First-principles data

Q: What does DFT-r2SCAN give for Pd₅HgP [P4/mmm] (wavelength: 633, thickness: 10)?
A: The smallest eigenvalue of the plasma frequency tensor is 4.73 eV, the R at 633 nm is 59 %, the −ε_1/ε_2 at 633 nm is 0.20, the lightness L* is 81, the red–green coordinate a* is -1 and the CIE b* is 3.

Q: What does DFT-r2SCAN give for CaYIr₄ [F-43m]?
A: The density ρ is 13.96 g/cm^3, the formation energy ΔE_cp relative to the most competing phases is -2 meV atom⁻¹, the atomisation energy per atom is 6.50 eV atom⁻¹ and the density of states at the Fermi level is 0.89 per eV per atom.

Task: estimate the DFT-r2SCAN result for Ca₅(BO₃)₃F [Cm].
Answer: E_form -3.23 eV atom⁻¹

Q: What does a learned potential, harmonic, on a structure that the potential relaxed and DFT didn't give for ordered Ba₀.₅Sr₀.₅HfO₃ [C2/m]?
A: The minimum optical mode frequency at Γ from a machine-learning force field (MLFF, imaginary modes negative) is 49 cm-1, the MLIP highest zone-center phonon frequency without the non-analytical correction is 836 cm-1, the minimum phonon frequency over cell-doubling q-points with a machine-learned interatomic potential (negative values denote imaginary frequencies) is 30 cm-1, the wavenumber of the largest imaginary mode from a machine-learned force field (written as negative, 0 if absent) is 0 cm-1, the upper limit of the phonon spectrum predicted by an ML potential is 836 cm-1 and the average vibrational frequency calculated with a machine-learned force field is 293 cm-1.

Task: estimate the r2SCAN+rVV10 result for Na₃PaTe₄ [I-43m].
Answer: density ρ 5.58 g/cm^3, formation energy ΔE_cp relative to the most competing phases 215 meV atom⁻¹ and atomisation energy per atom 3.44 eV atom⁻¹

Task: estimate the DFT-r2SCAN result for AlVO₄ [P3₁21].
Answer: density ρ 2.54 g/cm^3, formation energy ΔE_cp relative to the most competing phases 32 meV atom⁻¹ and atomisation energy per atom 6.10 eV atom⁻¹

Task: estimate the DFT-r2SCAN result for AgAlH₄ [I-4].
Answer: E_form 0.11 eV atom⁻¹

Q: What does PBE, from the Fermi surface give for YVGe₃ [P6₃/mmc]?
A: The mean plasma energy ħω_p is 2.57 eV.

Q: What does DFT-HSE06 give for PtSc₆Cl₁₀ [P-1]?
A: The calculated bandgap is 1.24 eV.

Q: What does DFT-r2SCAN give for Li₂Ti₂CO₂ [P-3m1]?
A: The V/N is 9.2 Å³/atom.

Task: estimate the DFT-r2SCAN result for Ta₂WCN₂ [Pm].
Answer: density ρ 14.35 g/cm^3, atomisation energy per atom 7.60 eV atom⁻¹ and density of states at the Fermi level 0.113 per eV per atom

Task: estimate the DD-RSH-CAM with spin-orbit coupling result for Ge2TeSe [Cm].
Answer: calculated bandgap 0.64 eV

Task: estimate the a calculation of effective masses (r2SCAN on HSE06's structure, without spin-orbit coupling) result for Sr₃PbSe₂S₂ [I4/mmm].
Answer: avg. m_h* 0.25 m_e, conduction-band density of states effective mass 0.57 m_e, m*_e along the lightest axis 0.16 m_e, effective electron mass m_n* in the direction of largest mass 2.34 m_e, interband spacing to the next-higher band at the electron band edge 0.23 eV and valence-band DOS effective mass 0.96 m_e

Q: What does DFT-HSE06 give for YAgS₂ [I4₁md]?
A: The calculated smallest valence-to-conduction band separation at the same k-point is 3.10 eV, the density ρ is 4.90 g/cm^3 and the formation energy ΔE_cp relative to the most competing phases is 21 meV atom⁻¹.

Q: What does r2SCAN+rVV10 give for LiBr₂ [I4/mmm]?
A: The V/N is 27.7 Å³/atom.

Q: What does DFT-r2SCAN give for ScZrP [Pnma]?
A: The density ρ is 5.07 g/cm^3, the formation energy ΔE_cp relative to the most competing phases is 57 meV atom⁻¹, the atomisation energy per atom is 5.52 eV atom⁻¹ and the density of states at the Fermi level is 0.63 per eV per atom.